DFT results

Calculations on a (100) film of TiNi2Al5 (about 8 Å thick (on the ordered crystal's own axes)) with HSE06 yield a density of states within about 0.2 eV of the Fermi energy of 0.367 states/eV per atom. With r2SCAN, we obtain for Sn substituting for Ge in La6SiGe2Se3 (P-1) (1 in 6) a unit-cell edge length a of 4.409 Å, a cell parameter along the b axis of 8.833 Å, a c-axis length of 9.870 Å, a ⟨d⟩ from the doped site to its 6 NNs of 3.166 Å and a change in cell volume per atom of 0.844 %. Calculations on a (10-10)-oriented surface of Zr2Co3Al (P63/mmc, no. 194) (13.1 Å thin film) with HSE06 yield a density of states within about 0.2 eV of the Fermi energy of 0.615 states/eV per atom. With r2SCAN+D3(BJ), we obtain for a neutral Hg vacancy in MgHgS2 (I-42d) (40-atom cell) a total spin moment m_s of the cell of 1.991 μ_B and a maximum local spin moment of 0.238 μ_B. Calculations on a sheet of InAlS2Se (Cmc21, no. 36) (1L) with rev-vdW-DF2 yield an ionization energy of 6.83 eV. With PBEsol, we obtain for the neutral point defect In_Te in In2Te (P-3m1, no. 164) (54-atom cell, In-rich growth conditions) (remark: doubtful) an energy of formation of 0.48 eV. With vdW-DF3-opt1, we obtain for ordered Zn0.75Cd0.25S0.25Se0.5Te0.25 (Ima2, no. 46) (remark: doubtful: it includes the strain energy of another functional's geometry) a ΔH_f of -0.58 eV/atom. With PBEsol, we obtain for the point defect Hf_Sr in SrAuIn2Ge (I4mm, no. 107) (1-in-5 replacement) a density of states within about 0.4 eV of the Fermi energy of 0.388 states/eV per atom. With r2SCAN+rVV10, we obtain for the neutral point defect V_Pt in Fr2PtTe2 (Immm, no. 71) (35-site supercell) a total spin moment m_s of the cell of 2 μ_B and a maximum local spin moment of 0.238 μ_B. Calculations on a (110)-oriented surface of MnFe3PtNi3 (P4mm, no. 99) (9.2 Å thin film) with r2SCAN yield a net magnetic moment μ of 1.95 μ_B/atom. Calculations on Ni3Ge2 (R-3m, no. 166) with PBEsol yield a ΔH_f of -0.36 eV/atom. With PBEsol, we obtain for a (010)-oriented surface of Ag2AuGaF6 (C2/m, no. 12) (8.5 Å thin film) an E_vac − E_CBM of 5.09 eV.